Crystal & Case & Method & Remark & Maximum coverage before sites run out or added molecules gain over 0.5 eV less than the first [molecules per nm²] \\
\hline
amorphous Si3N4 with 4.3 NH2 and 4.3 NH per nm² & inhibitor layer of (3-aminopropyl)triethoxysilane (bound by APTES → SiC9H22NO3* + H*, opening a bond of the surface), 1.16 nm² cell & ωB97M-V//r2SCAN+rVV10 & r2SCAN+rVV10 missed its lab check on layers' densities and losses; one patch of a glass that a learned potential made; sensitive to the site; the slab has a lower form; this layer may not form & 1.7 \\